Simulation summary

At the r²SCAN level, CaBiGaB2O7 [Cmm2, #35] (temperature: 600 K) shows a lattice contribution to the thermal conductivity of 1.5 W/mK, a κL (isotopically pure) of 1.5 W/mK, a lattice contribution to the thermal conductivity with 100 nm grains of 1.4 W/mK, a lattice thermal diffusivity of 0.44 mm²/s, an isochoric volumetric heat capacity of 3.31 MJ/(m³ K) and a Cv-weighted anharmonic phonon linewidth as % of frequency of 6.9.

At the r²SCAN+U level, MgFeSn2O6 [P1, #1] (temperature: 600 K) shows a lattice contribution to the thermal conductivity parallel to a of 4.6 W/mK, a LTC along the b-axis of 4.5 W/mK and a lattice thermal conductivity along the c axis of 4.0 W/mK.

According to r²SCAN+rVV10, Sc2Te3 [R-3, #148] (temperature: 300 K) has a lattice contribution to the thermal conductivity of 3.5 W/mK, a κL (isotopically pure) of 3.5 W/mK, a lattice contribution to the thermal conductivity with 100 nm grains of 2.2 W/mK, a lattice thermal diffusivity of 2.6 mm²/s, an isochoric volumetric heat capacity of 1.33 MJ/(m³ K) and a Cv-weighted anharmonic phonon linewidth as % of frequency of 1.6.

According to r²SCAN, ScAlIrO6 [P-31c, #163] (temperature: 600 K) has a lattice contribution to the thermal conductivity of 5.1 W/mK, a κL (isotopically pure) of 5.1 W/mK, a lattice contribution to the thermal conductivity with 100 nm grains of 3.8 W/mK, a lattice thermal diffusivity of 1.4 mm²/s, an isochoric volumetric heat capacity of 3.53 MJ/(m³ K) and a Cv-weighted anharmonic phonon linewidth as % of frequency of 2.4.

According to r²SCAN+rVV10, Ag2Al2Te3S [C2] (at 300 K) has a lattice contribution to the thermal conductivity of 0.94 W/mK, a κL (isotopically pure) of 0.95 W/mK, a lattice contribution to the thermal conductivity with 100 nm grains of 0.68 W/mK, a lattice thermal diffusivity of 0.68 mm²/s, an isochoric volumetric heat capacity of 1.39 MJ/(m³ K) and a Cv-weighted anharmonic phonon linewidth as % of frequency of 3.2.

According to r²SCAN+U, ZnNi2F6 [P42/mnm, #136] (temperature: 300 K) has a lattice contribution to the thermal conductivity parallel to a of 9.6 W/mK, a LTC along the b-axis of 9.6 W/mK and a lattice thermal conductivity along the c axis of 13 W/mK.

At the r²SCAN+rVV10 level, β-HfNBr [R-3m, #166] (temperature: 600 K) shows a lattice contribution to the thermal conductivity parallel to a of 9.1 W/mK, a LTC along the b-axis of 9.1 W/mK and a lattice thermal conductivity along the c axis of 0.78 W/mK.

At the r²SCAN level, LaSbO4 [C2/c, #15] (temperature: 600 K) shows a lattice contribution to the thermal conductivity of 3.6 W/mK, a κL (isotopically pure) of 3.6 W/mK, a lattice contribution to the thermal conductivity with 100 nm grains of 2.9 W/mK, a lattice thermal diffusivity of 1.3 mm²/s, an isochoric volumetric heat capacity of 2.76 MJ/(m³ K) and a Cv-weighted anharmonic phonon linewidth as % of frequency of 3.7.

At the r²SCAN level, Zn2MoO4(SeO3) [P21] (at 300 K) shows a lattice contribution to the thermal conductivity of 1.2 W/mK, a κL (isotopically pure) of 1.2 W/mK, a lattice contribution to the thermal conductivity with 100 nm grains of 1.1 W/mK, a lattice thermal diffusivity of 0.53 mm²/s, an isochoric volumetric heat capacity of 2.27 MJ/(m³ K) and a Cv-weighted anharmonic phonon linewidth as % of frequency of 5.1.

According to r²SCAN+U, NiSiO3 [C2/c, #15] (temperature: 300 K) has a lattice contribution to the thermal conductivity of 5.7 W/mK, a κL (isotopically pure) of 5.8 W/mK, a lattice contribution to the thermal conductivity with 100 nm grains of 4.3 W/mK, a lattice thermal diffusivity of 2.2 mm²/s, an isochoric volumetric heat capacity of 2.58 MJ/(m³ K) and a Cv-weighted anharmonic phonon linewidth as % of frequency of 1.8.

At the r²SCAN level, La4Ti3O12 [R-3, #148] (temperature: 600 K) shows a lattice contribution to the thermal conductivity parallel to a of 1.9 W/mK, a LTC along the b-axis of 1.9 W/mK and a lattice thermal conductivity along the c axis of 1.8 W/mK.

At the r²SCAN level, Pd(SeO3)2 [P21/c, #14] (temperature: 300 K) shows a lattice contribution to the thermal conductivity of 12 W/mK, a κL (isotopically pure) of 12 W/mK, a lattice contribution to the thermal conductivity with 100 nm grains of 6.7 W/mK, a lattice thermal diffusivity of 5.8 mm²/s, an isochoric volumetric heat capacity of 2.10 MJ/(m³ K) and a Cv-weighted anharmonic phonon linewidth as % of frequency of 1.1.

According to r²SCAN, YAuO3 [P21/m] (at 600 K) has a lattice contribution to the thermal conductivity of 7.0 W/mK, a κL (isotopically pure) of 7.0 W/mK, a lattice contribution to the thermal conductivity with 100 nm grains of 5.2 W/mK, a lattice thermal diffusivity of 2.3 mm²/s, an isochoric volumetric heat capacity of 3.02 MJ/(m³ K) and a Cv-weighted anharmonic phonon linewidth as % of frequency of 2.6.

According to r²SCAN, MoSI [F-43m] (at 600 K) has a lattice contribution to the thermal conductivity of 2.1 W/mK, a κL (isotopically pure) of 2.1 W/mK, a lattice contribution to the thermal conductivity with 100 nm grains of 1.6 W/mK, a lattice thermal diffusivity of 1.3 mm²/s, an isochoric volumetric heat capacity of 1.68 MJ/(m³ K) and a Cv-weighted anharmonic phonon linewidth as % of frequency of 1.6.

At the r²SCAN level, Hf5Si3 [P63/mcm, #193] (temperature: 600 K) (remark: metallic, and in good metals electrons carry most of the heat; by r2SCAN, their part is 20 W/(m K) at 300 K; the lattice part leaves out scattering by electrons, so may be too high) shows a lattice contribution to the thermal conductivity of 8.5 W/mK, a κL (isotopically pure) of 8.6 W/mK, a lattice contribution to the thermal conductivity with 100 nm grains of 5.2 W/mK, a lattice thermal diffusivity of 3.8 mm²/s, an isochoric volumetric heat capacity of 2.21 MJ/(m³ K) and a Cv-weighted anharmonic phonon linewidth as % of frequency of 1.7.

According to r²SCAN, Sr3MgGe2 [Ibam, #72] (temperature: 600 K) has a lattice contribution to the thermal conductivity parallel to a of 0.91 W/mK, a LTC along the b-axis of 0.86 W/mK and a lattice thermal conductivity along the c axis of 0.86 W/mK.

According to r²SCAN+U, Sr2NiSbO6 [I4/m, #87] (temperature: 600 K) has a lattice contribution to the thermal conductivity of 1.9 W/mK, a κL (isotopically pure) of 1.9 W/mK, a lattice contribution to the thermal conductivity with 100 nm grains of 1.8 W/mK, a lattice thermal diffusivity of 0.60 mm²/s, an isochoric volumetric heat capacity of 3.21 MJ/(m³ K) and a Cv-weighted anharmonic phonon linewidth as % of frequency of 7.3.

According to r²SCAN, Sr2Cu3O4Cl2 [I4/mmm, #139] (temperature: 600 K) has a lattice contribution to the thermal conductivity parallel to a of 2.8 W/mK, a LTC along the b-axis of 2.8 W/mK and a lattice thermal conductivity along the c axis of 0.68 W/mK.

According to r²SCAN+rVV10, Rb2P2S6 [Immm] (at 300 K) has a lattice contribution to the thermal conductivity parallel to a of 1.3 W/mK, a LTC along the b-axis of 0.51 W/mK and a lattice thermal conductivity along the c axis of 0.78 W/mK.

At the r²SCAN+rVV10 level, Cs2SiSe4 [C2/m] (at 300 K) shows a lattice contribution to the thermal conductivity parallel to a of 0.52 W/mK, a LTC along the b-axis of 0.61 W/mK and a lattice thermal conductivity along the c axis of 0.47 W/mK.

At the r²SCAN+rVV10 level, YCl3 [C2/m] (at 300 K) shows a lattice contribution to the thermal conductivity of 1.0 W/mK, a κL (isotopically pure) of 1.0 W/mK, a lattice contribution to the thermal conductivity with 100 nm grains of 0.88 W/mK, a lattice thermal diffusivity of 0.78 mm²/s, an isochoric volumetric heat capacity of 1.30 MJ/(m³ K) and a Cv-weighted anharmonic phonon linewidth as % of frequency of 3.8.

According to r²SCAN, Ti2Pt2AlSb [I-42d, #122] (temperature: 600 K) has a lattice contribution to the thermal conductivity parallel to a of 7.4 W/mK, a LTC along the b-axis of 7.4 W/mK and a lattice thermal conductivity along the c axis of 7.0 W/mK.

According to r²SCAN+U, Fe3(BO3)F3 [P63/m, #176] (temperature: 600 K) has a lattice contribution to the thermal conductivity of 2.5 W/mK, a κL (isotopically pure) of 2.6 W/mK, a lattice contribution to the thermal conductivity with 100 nm grains of 2.2 W/mK, a lattice thermal diffusivity of 0.76 mm²/s, an isochoric volumetric heat capacity of 3.30 MJ/(m³ K) and a Cv-weighted anharmonic phonon linewidth as % of frequency of 5.6.

According to r²SCAN, NaCl-type TbS (temperature: 600 K) (remark: metallic, and in good metals electrons carry most of the heat; the lattice part leaves out scattering by electrons, so may be too high) has a lattice contribution to the thermal conductivity of 20 W/mK, a κL (isotopically pure) of 20 W/mK, a lattice contribution to the thermal conductivity with 100 nm grains of 7.6 W/mK, a lattice thermal diffusivity of 11 mm²/s, an isochoric volumetric heat capacity of 1.91 MJ/(m³ K) and a Cv-weighted anharmonic phonon linewidth as % of frequency of 2.0.